[HSE] C24H16CuF6O4 (P-1): computed band gap = 3.01 eV